Simulation summary

Compound & Space group & System & Functional & Remark & Result \\
\hline
ZrCoNiSi2 & I-4m2 & -1% uniaxial strain along [001] & DFT (r2SCAN) & - & mean lateral strain ε$_{lat}$ 0.343 % \\
tetragonal ScAgCr$_2$O$_8$ & I$\bar{4}$m2, no. 119 & under an applied pressure of 7.5 GPa & hybrid DFT (HSE06) & - & calculated VBM–CBM gap 1.39 eV \\
orthorhombic HfNb$_3$N$_4$ & Pmmm, no. 47 & - & PET-OMAD-S (machine-learned potential) & - & Hill-averaged shear modulus G$_H$ 146.5 GPa; VRH-averaged elastic modulus E 373.5 GPa; Poisson's ratio ν$_H$ in the Hill approximation 0.274; longitudinal wave speed c$_L$ in a polycrystal 6.884 km s⁻¹; transverse acoustic velocity v$_T$ in polycrystalline form 3.839 km s⁻¹; elastic Debye temperature θ$_D$ 577.2 K \\
rhombohedral Y$_2$SH$_4$ & R$\bar{3}$m, no. 166 & - & r²SCAN+SOC & - & volume per atom 11.9 A^3/atom \\
orthorhombic ordered Sn$_{0.125}$Ge$_{0.125}$Si$_{0.75}$ & Pmm2, no. 25 & under an applied pressure of 1 GPa & DFT (PBEsol) & - & volume per atom 21.7 A^3/atom \\
tetragonal Ni$_2$CuAl & I4/mmm, no. 139 & -1% equibiaxial strain in (001) & DFT (r2SCAN) & - & calculated VBM–CBM gap 0.00 eV \\
trigonal LiGaSbH & P3m1, no. 156 & - & DFT (r2SCAN) & - & mass density 4.217 g/cc; ⟨d$_{NN}$⟩ 2.086 Å; a-axis length 4.179 Å; unit-cell parameter c 5.192 Å; avg. NN distance at the Li site (3 neighbors) 2.472 Å \\
orthorhombic B$_2$NP & Pmn2$_1$, no. 31 & -0.75% strain applied along the [010] axis & DFT (PBEsol) & without LO-TO splitting & ω$_{max}$(Γ) 1009 1/cm \\
TaW2Mo & Immm & - & DFT (PBEsol) & without LO-TO splitting & ω$_{max}$(Γ) 252 1/cm \\
trigonal BaBiPO$_6$ & P312, no. 149 & - & DFT (PBEsol) & - & lowest zone-centre optic mode frequency (negative when imaginary) 92.62 1/cm; average high-frequency dielectric constant 4.442; n$_∞$ (orientational average) 2.108; birefringence (n$_e$ − n$_o$) -0.423 \\
rhombohedral SnHfO$_3$ & R3m, no. 160 & under biaxial strain of -4.5% in the (0001) plane, other dimensions fixed & WC & - & calculated direct band gap 2.578 eV \\
K2SnH6 & Fm-3m & - & mBEEF & - & volume per atom 16.4 A^3/atom \\
triclinic SiGeS$_3$Se & P1, no. 1 & - & rVV10 & doubtful: it relaxed to a cell whose proportions differ from the given one's by over 8% & volume per atom 26.2 A^3/atom \\
trigonal Sn$_2$Ge$_9$Pb & P3m1, no. 156 & - & DFT (PBEsol) & - & formation energy per atom 0.10 eV atom⁻¹ \\
tetragonal Na$_2$ZnSnS$_4$ & I$\bar{4}$2m, no. 121 & - & PBEsol+D3(BJ) & without LO-TO splitting & ω$_{max}$(Γ) 351 1/cm \\
rhombohedral YScCS & R3m, no. 160 & - & DFT (PBEsol) & - & elastic modulus C$_{33}$ 224.5 GPa; elastic modulus C$_{44}$ 92.28 GPa; Poisson's ratio ν$_H$ in the Hill approximation 0.218; longitudinal wave speed c$_L$ in a polycrystal 7.208 km s⁻¹; transverse acoustic velocity v$_T$ in polycrystalline form 4.329 km s⁻¹; elastic Debye temperature θ$_D$ 559.5 K \\